Calculated properties

Ge–Si oxidation by Br<sub>2</sub>(aq) in SiGe modeled as the Ge(SiH<sub>3</sub>)(OH)<sub>2</sub>-SiH<sub>3</sub> cluster, single-step oxidation in 1 M etchant, 3 extra water molecules treated explicitly
functional: LC-ωPBE-D3(BJ)/SMD//B3LYP-D4
remark: this method missed its lab check; ωB97M-V's barriers for Ge and SiGe are far above those from measured etch rates
free energy of activation ΔG<sub>act</sub> (25 °C, max. rise from reactants or any prior minimum): 100.0 kJ/mol
log₁₀(k<sub>TST</sub>/s⁻¹) per bond (25 °C, [etchant] = 1 M): -4.7

the aqueous cleavage of the Ge-H bond of Ge(GeH3)2(OH)-H (a cluster model of germanium) by OH⁻, 3 further explicit waters, etchant at 1 mol/L, associative path
functional: r2SCAN-D4/SMD//B3LYP-D4
remark: this method missed its lab check; rough, as its top isn't a saddle; ωB97M-V's barriers for Ge and SiGe are far above those from measured etch rates
free energy of activation ΔG<sub>act</sub> (25 °C, max. rise from reactants or any prior minimum): 93.5 kJ/mol
log₁₀(k<sub>TST</sub>/s⁻¹) per bond (25 °C, [etchant] = 1 M): -3.6

reaction of NH<sub>3</sub> with Ti(OH)<sub>3</sub>–OTi(OH)<sub>3</sub> (model compound for TiO<sub>2</sub>) that cleaves the Ti–O linkage in aqueous solution, plus 3 explicit H2O, etchant conc. 1 M, route beginning with attachment of the incoming group to the metal
functional: LC-ωPBE-D3(BJ)/SMD//B3LYP-D4
remark: this method missed its lab check; the metal has fewer neighbors than in many solids, so may react far more easily than its film; the metal may hold too few waters; ωB97M-V's barriers on metals are below measured ones; forms with a further bridge, which can be much lower, were left out
free energy of activation ΔG<sub>act</sub> (25 °C, max. rise from reactants or any prior minimum): 59.5 kJ/mol
log₁₀(k<sub>TST</sub>/s⁻¹) per bond (25 °C, [etchant] = 1 M): 2.4

the aqueous cleavage of the Si-N bond of Si(NH2)3-NHSiH3 (a cluster model of silicon nitride) by H3PO4, 3 further explicit waters, etchant at 1 mol/L, associative path
functional: r2SCAN-D4/SMD//B3LYP-D4
remark: this method missed its lab check; probably overstates the barrier, as another protonated group would leave first; ωB97M-V's Si-N barriers are far below those from measured etch rates
free energy of activation ΔG<sub>act</sub> (25 °C, max. rise from reactants or any prior minimum): 43.2 kJ/mol
log₁₀(k<sub>TST</sub>/s⁻¹) per bond (25 °C, [etchant] = 1 M): 5.2